Si, vacancy–vacancy defect pair (V_{Si}–V_{Si}), N↑ − N↓ equivalent to 1 μB at q = -1 and 0 μB at q = -2 / DFT-r2SCAN (remark: the spin is unsure; may be a broken-symmetry spin state; such barriers missed their lab check, and real ones can be far lower) / E_b,n (classical, CC diagram, q = -1 before capture): 0.01 eV / Marcus barrier for conduction-band electron capture by the -1 charge state: 0.00 eV / Marcus-theory energy barrier to hole capture, initial charge -2: 0.72 eV
monoclinic Ga1 In1 O4 Zn1 in P2/m, no. 10, Sn–N defect pair (Sn_{Ga}–N_{O}), Ga and Zn ordered in rows, charge +1, spin 1/2, on the O site with 2 Ga and 2 Zn at a mean 2.03 Å, about C1 symmetry, nucleus: In with 6 O at 2.13 to 2.25 Å, 3.31 Å from the atom with the most spin / PBEsol on HSE06 geometries / ¹¹⁵In nuclear quadrupole coupling constant: 155 MHz / Voronoi spin population of the atom: -0.001 electrons
the gas-phase reaction NbCl5 + NH3 → NbCl4(NH2) + HCl / PBE0-D3(BJ) / absolute wavenumber of the transition state's imaginary normal mode: 276 cm^-1 / r‡(N···H), breaking: 1.603 Å / r‡(Nb···Cl), breaking: 3.033 Å / TS Cl-H bond distance (bond being made): 1.380 Å / TS Nb-N bond distance (bond being made): 2.043 Å
unsupported 16-cation-layer ZrO₂ (110) slab cleaved from the monoclinic P21/c phase, clean slab / one-shot HSE06 on r²SCAN+rVV10 orbitals and geometries (remark: this method missed its lab check; the k-mesh can miss a band edge) / bulk-referenced ionization potential (average of the two surfaces): 6.85 eV
P-4m2 phase of Si₃Ge with arsenic substituted for 6.25% of its germanium atoms (7.5×10²⁰ dopants per cm³), neutral dopants arranged periodically in an ordered alloy, fixed undoped r2SCAN cell, without spin-orbit interaction / HSE06 on r²SCAN geometries (remark: not checked against measurements) / energy of the conduction valley at 0.33 of the way from Γ to Z relative to the band edge (undoped host): 0.179 eV / change on doping in the energy of the conduction valley at 0.33 of the way from Γ to Z relative to the band edge: 0.056 eV
the gas-phase dissociative electron attachment e⁻ + PdO(OH) → Pd(OH) + O⁻ / ωB97M-V//ωB97X-D3(BJ) (remark: not checked against measurements; unsure, as CCSD(T) disagrees) / thermochemical threshold at 0 K: 1.03 eV
aqueous cleavage of the Si-Si bond of SiH3-SiH3 (a cluster model of silicon) by HO2⁻ (keeping its O-O bond), 3 additional explicit water molecules, 1 M etchant, associative mechanism / PBE0-D3(BJ)/SMD//B3LYP-D4 (remark: this method missed its lab check; the change with temperature is unreliable) / log₁₀(k_TST/s⁻¹) per bond (80 °C, [etchant] = 1 M): 2.2
aqueous Si(GeH₃)(OH)₂-GeH₃ + F⁻ reaction (Si–Ge cleavage, SiGe cluster model), 3 additional explicit water molecules, 1 M etchant, associative mechanism / DLPNO-CCSD(T)/CBS//B3LYP-D4 plus ωB97M-V/SMD solvation (remark: this method missed its lab check) / free energy of the product complex with respect to the isolated reactants at 25 °C: -68.5 kJ mol⁻¹
gaseous tris(methylcyclopentadienyl)scandium (Sc(MeCp)3), C atom (bonded to 3 H and C; one of 3 alike), in the isolated-molecule limit / r²SCAN ΔSCF on r²SCAN+rVV10 geometries (remark: its lab check passed, but lacked some of these elements) / C 1s BE (vs. E_vac, one-point calibration to experiment): 290.51 eV / XPS chemical shift of C 1s vs. C bonded to 4 H in CH₄(g): -0.33 eV / ΔBE_initial(C 1s) vs. C bonded to 4 H in CH₄(g): 0.58 eV / final-state relaxation contribution to the C 1s chemical shift from carbon bonded to 4 hydrogen atoms in the free CH₄ molecule: -0.91 eV
free-standing (001) slab of polar orthorhombic (Pca21) HfO₂ with 6 cation layers, unpassivated film, in-plane lattice biaxially strained by +1.5%, c is the polar axis, surface names follow its pre-relaxation polarization / r²SCAN+rVV10 (remark: not checked against measurements; the film left that phase as it relaxed, and what it became depends on the search) / mean cation–O bond length for 2-coordinate O on the positively polarized surface: 2.04 Å / average Bader charge of O_2c on the P+ surface: -1.28 e / mean cation–O bond length for 3-coordinate O on the positively polarized surface: 2.04 Å / average Bader charge of O_3c on the P+ surface: -1.27 e / mean cation–O bond length for 4-coordinate O on the positively polarized surface: 2.25 Å / average Bader charge of O_4c on the P+ surface: -1.37 e
an isolated pair of neutral V and Pt atoms, lowest electronic state found, head-on collision, by centre-of-mass energy / scalar-relativistic CCSD(T) (remark: not checked against measurements) / minimum internuclear distance at a collision energy of 300 eV: 0.855 Å / minimum internuclear distance at a collision energy of 1000 eV: 0.640 Å / minimum internuclear distance at a collision energy of 3000 eV: 0.4588 Å
Si-substituted anatase TiO₂ (1 Si on Ti sites per 8 formula units), pseudomorphic (001) layer, equibiaxial strain +2%, crystal symmetry P4̄2m / r²SCAN+rVV10 (remark: not checked against measurements) / average length of the bonds to titanium: 1.955 Å / minimum Ti bond distance d_min: 1.909 Å / ECN of Ti: 6 / maximum displacement of titanium atoms from their ideal sites: 0.06 Å / average length of the bonds to silicon: 1.812 Å / minimum Si bond distance d_min: 1.756 Å
MoH(CO)₃ on Mo(110) / rev-vdW-DF2 / shortest molybdenum-molybdenum bond from adsorbate to surface: 2.47 Å / smallest bond length between C of the adsorbate and Mo of the surface: 2.05 Å / smallest bond length between O of the adsorbate and Mo of the surface: 2.09 Å / smallest bond length between H of the adsorbate and Mo of the surface: 1.92 Å / maximum Mo-C bond length within the adsorbate: 2.40 Å / maximum C-O bond length within the adsorbate: 1.35 Å
aqueous cleavage of the Si-O bond of Si(OH)2-O in the ring Si(OH)2O(SiH2O)3 (a cluster model of SiO2) by F⁻, 3 additional explicit water molecules, 1 M etchant, associative mechanism / B3LYP-D4/C-PCM (remark: this method missed its lab check) / rise in G at 25 °C evaluated between the same two points as the ωB97M-V barrier: 71.5 kJ mol⁻¹
4H-SiC in P6₃mc, no. 186, interstitial Ag atom (Agᵢ), N↑ − N↓ equivalent to 1 μB at q = 0 and 0 μB at q = -1, higher-lying local minimum at q = 0 / HSE06 + one-dimensional multiphonon theory (remark: one charge is never the lowest (negative U); such values missed their lab check badly, and real capture can be far faster) / direct MPE electron capture cross section at 300 K (initial charge 0): 9.7e-17 cm² / direct MPE electron capture cross section at 150 K (initial charge 0): 9.4e-17 cm² / direct MPE electron capture cross section at 450 K (initial charge 0): 1.4e-16 cm² / direct multiphonon rate coefficient for electron capture at T = 300 K into the defect with initial charge q = 0: 1.9e-09 cm³/s / thermal activation energy of σ_n near 300 K, electron capture at q = 0: 0.01 eV
amorphous oxide with a metal composition of In:Ga:Zn = 1:1:2, Ga atom (bonded to 4 O; 3.59 Å from the defect) at an O vacancy holding one H (charge -1; as H on metal; the missing O was bonded to 1 In and 2 Zn; nearest metals Zn at 1.9 Å, Zn at 2.3 Å, Zn at 2.9 Å, In at 2.9 Å and Zn at 3.3 Å) / DFT-r2SCAN (remark: such values missed their lab check; a learned potential made the glass; it may ionize in a larger cell; metals trap two of the electrons, and in HSE06 such forms are almost never as stable as charge +1; includes a lasting rearrangement of the glass) / ⁷¹Ga QCC (C_Q): -12.2 MHz / quadrupolar asymmetry parameter η_Q: 0.73
amorphous oxide with a metal composition of In:Ga:Zn = 10:1:1, O atom (of a hydroxyl; neighbours Zn at 2.13 Å (which has 5 O), In at 2.20 Å (6 O), In at 2.28 Å (5 O); H at 1.003 Å; 1.0 Å from the defect) at interstitial H (charge +1; as a hydroxyl; nearest metals Zn at 2.4 Å, In at 2.6 Å, Ga at 2.6 Å, In at 2.7 Å and In at 2.8 Å), broadening of 1 eV, energy axis shifted so the ZnO peak matches experiment / r²SCAN with half a core hole (remark: such values missed their lab check; a learned potential made the glass) / O K-edge absorption onset at a cross section of 0.25 Mb: 533.26 eV / O K-edge XAS intensity-weighted average energy (IWAE, 528–548 eV): 539.93 eV / O K-edge XANES peak energy (peak 1 of 3): 535.3 eV / energy position of oxygen K-edge XANES peak 2 of 3: 539.9 eV / O K-edge XAS peak energy E_peak (3rd of 3): 541.7 eV
Sc-substituted wurtzite AlN (16.7% cation-site substitution), (0001)-oriented film at +3% biaxial strain, single Al₄₀Sc₈N₄₈ special quasirandom structure / DFT-r2SCAN (remark: the same calculation in r2SCAN+rVV10 missed its lab check) / thickness-extensional coupling factor squared, k_t²: 25.1 %
Cu₂O(100) with 5.6×10¹⁴ cm⁻² bridging OH (copper native oxide model), ethanol adsorbed, A = 1.43 nm² per cell / rev-vdW-DF2//r²SCAN+rVV10 (remark: not checked against measurements) / E_ads of the molecule (negative = bound): -0.67 eV
gaseous ZnFCl, name: chlorofluorozinc / ωB97X-D3(BJ) / zero-point energy correction: 0.086 eV
reaction of [HfCl₂(OH)₂(H₂O)₂] with H⁺ and Cl⁻ in water to give [HfCl₃(OH)(H₂O)₂] and H₂O / LC-ωPBE-D3(BJ)/SMD//B3LYP-D4 with no outer waters and a literature proton hydration energy (remark: not checked against measurements, and ωB97M-V/SMD's mean absolute error on binding constants is 8.1 log units) / log10(K_eq) at T = 25 °C: 7.4
clean Ni(111) / RPBE ΔSCF on r²SCAN+rVV10 geometries (remark: its calibration, in a metal, may not carry over) / bulk Ni 2p3/2 core-level BE (interior component, zero at the Fermi level, one-line calibration to experiment): 852.08 eV
reaction [Cr(H₂O)₆]³⁺ + C₂H₂N₃⁻ ⇌ [Cr(C₂H₃N₃)(OH)(H₂O)₄]²⁺ + H₂O in aqueous solution, ligand, in any protonation state: 1,2,4-triazole / ωB97M-V/SMD//B3LYP-D4 with no outer waters (remark: this method missed its lab check; the method's mean absolute error on like measurements is 8.1 log units) / log10 of the stability constant at 25 °C: 21.2 / standard reaction Gibbs energy at 25 °C: -121.0 kJ mol⁻¹
In-Zn-O in the amorphous phase (In:Zn at. ratio 1:2), Zn atom (bonded to 4 O; 3.12 Å from the defect) at interstitial H (charge +1; as a hydroxyl; nearest metals Zn at 2.5 Å, In at 2.5 Å, In at 2.7 Å, In at 2.7 Å and In at 2.8 Å) / HSE06 on r²SCAN geometries (remark: such values missed their lab check; a learned potential made the glass) / ⁶⁷Zn C_Q: 21.9 MHz
cubic In2 Li1 Ru1 in Fm3̄m, no. 225, at the r2SCAN equilibrium geometry / r²SCAN + Boltzmann transport with a constant mean free path (remark: not checked against measurements) / orbital magnetoresistance with the field perpendicular to the current (three-axis average, field × mean free path = 100 T nm): 0.39 % / orbital magnetoresistance with the field perpendicular to the current (three-axis average, field × mean free path = 1000 T nm): 16 % / orbital LMR at B × MFP = 100 T nm (mean of three axes): 0.22 % / orbital LMR at B × MFP = 1000 T nm (mean of three axes): 7.8 %
diamond (C), substitutional Mg impurity (Mg_{C}), q = -2, defect density 1×10²⁰ cm⁻³, without phonon-carrier scattering / r²SCAN + T-matrix and Boltzmann transport (remark: this method missed its lab check on dopants that give free carriers) / lattice thermal conductivity at 300 K with defect scattering from the mass difference only: 1210 W/m·K / phonon thermal conductivity at 300 K with defect-induced force-constant changes but no mass difference: 712 W/m·K
two-atom system of uncharged Tc and Ag in free space, lowest state found, head-on (180° c.m. scattering), c.m. energies / scalar-relativistic r²SCAN (remark: not checked against measurements) / minimum internuclear distance at a collision energy of 300 eV: 0.922 Å / minimum internuclear distance at a collision energy of 1000 eV: 0.695 Å / minimum internuclear distance at a collision energy of 3000 eV: 0.4946 Å
Ga-Zn-O in the amorphous phase (Ga:Zn at. ratio 2:1), O atom (bonded to 2 Ga; to 2 Ga and 1 Zn without the defect; 2.49 Å from the defect) at an O vacancy holding two H (charge +2; as one H on metal and a hydroxyl; the missing O was bonded to 3 Ga; nearest metals Ga at 1.6 Å, Ga at 2.0 Å, Ga at 2.7 Å, Ga at 3.4 Å and Ga at 3.4 Å) / LAK on r²SCAN geometries (remark: such values missed their lab check; a learned potential made the glass; includes a lasting rearrangement of the glass) / nuclear quadrupole coupling constant C_Q of ¹⁷O: -5.64 MHz
Σ35 (513)[11-2] symmetric tilt grain boundary in bcc Ta / r²SCAN + Landauer transport (remark: this method missed its lab check; may depend on the cell's size) / resistance-area product: 1.01 fΩ m² / mean reflection coefficient for electrons: 63.6 % / area-normalised Landauer conductance, G/A: 0.6309 ×10¹⁵ S/m²
short-circuited TiN(111)/Hf₀.₅Zr₀.₅O₂(001)/TiN(111) capacitor with a polar Pca2_1 film and Ti-terminated electrodes, 8 cation planes thick, ordered alloy, rock-salt TiN strained to fit the film, abrupt single-domain model, polarization counted from cubic fluorite, with 1 O added for each outermost cation at its top interface, at the bottom electrode / PBEsol with a finer k-mesh on r²SCAN+rVV10 geometries (remark: the same calculation in r2SCAN+rVV10 missed its lab check; a band edge is near the Fermi level in r2SCAN+rVV10, so carriers may spill into the film; includes any change in the interface's bonding) / change in electron Schottky barrier height on polarization reversal (P away from minus toward the electrode): 0.37 eV
threefold-coordinated Ge with a dangling bond, bonded to two Ge and one Si, near the interface of SiO₂ on strain-relaxed Si₀.₂₅Ge₀.₇₅(001), located in Si₀.₂₅Ge₀.₇₅, interface 2 at a distance of 0.5 Å / DFT-HSE06 (remark: one site in one model; one charge is only metastable; this method failed its lab check on Si and SiC) / E_t − E_v (+1/0), Si₀.₂₅Ge₀.₇₅: -0.54 eV / E_CBM(Si₀.₂₅Ge₀.₇₅) − ε(+1/0): 1.37 eV / thermodynamic charge-state transition energy (+1/0) measured from the valence band top of amorphous SiO₂: 3.84 eV / separation between the amorphous SiO₂ conduction-band edge and the +1/0 trap level, E_C − E_t: 3.63 eV
V_O near the Al₂O₃/Al₀.₂₅Ga₀.₇₅N(0001) interface, 0.8 Å into the amorphous Al2O3 from interface 1, the Ga face, (0001), of Al0.25Ga0.75N against Al2O3, total charge 0, reaction: the O vacancy + H2 → 2 H on its cations / r²SCAN+rVV10 (remark: one path at one site in one model; an end point may not be fully relaxed; the path dips below its end; the products have a lower arrangement; not checked against measurements) / energy of the final state with respect to the neutral site plus free H₂: 0.52 eV